First-principles data

According to GGA-PBEsol, ordered ZnS0.25Se0.25Te0.5 (space group Pm) has an atomic volume of 24.2 A^3/atom.